First-principles data

Zr2NiPdCu2Al2 in P-4m2 was studied in r2SCAN meta-GGA, where its ΔHf equals -0.57 eV/atom.
Sr12P6O in R-3 was studied in r²SCAN+rVV10, where its shortest Sr–O distance equals 2.67 angstrom and its shortest Sr–P distance equals 2.98 angstrom.
SrAg2SnSe2S2 in C2 was studied in HSE06 hybrid DFT, where its theoretical bandgap equals 0.83 eV.
Li2Mg8Ni in C2/m was studied in r2SCAN meta-GGA, where its average net Bader charge per Li atom equals 0.83 e, its average net Bader charge per Mg atom equals 0.38 e and its average net Bader charge per Ni atom equals -4.70 e.